Computed values

Formula  Case  Functional  Result
GaN(0001) with H background coverage around the reaction site  reaction H2O(g) + C2H5* → OH* + C2H6(g) (exchange with a surface group; the molecule's H atom bonds to the surface group's C atom, and the rest of the molecule stays on the surface) at a surface Ga atom, 3/4 ML H, with an H-terminated Ga neighbour, 1.05 nm² supercell  r2SCAN+rVV10  net Bader charge of the reacting Ga atom at the saddle point 1.62 e; net Bader charge of the reacting C atom at the saddle point -0.46 e; net Bader charge of the reacting O atom at the saddle point -1.21 e; net Bader charge of the reacting H atom at the saddle point 0.45 e
clean GaP(110) surface  etch step *PH + HCl(g) → Cl (on 1 Ga) + *PH-H (HCl splitting its H-Cl bond; once the site has reacted with 1 HCl), 1.25 nm² slab cell  r2SCAN+rVV10  Bader charge of the reacting Ga at the TS 1.01 e; Bader charge of the reacting P at the TS -0.06 e; Bader charge of the reacting Cl at the TS -0.48 e; Bader charge of the reacting H at the TS 0.19 e
clean (2×2)-reconstructed GaAs(111)A surface  reaction AsH2C(CH3)3(g) → AsHC(CH3)3* + H* (dissociative adsorption; AsHC(CH3)3 goes to the Ga atom and H to the As atom) at two bonded surface atoms (bare Ga and bare As), in-plane supercell area 1.66 nm²  r2SCAN+rVV10  net Bader charge of the reacting Ga atom at the saddle point 0.68 e; net Bader charge of the reacting H atom at the saddle point 0.00 e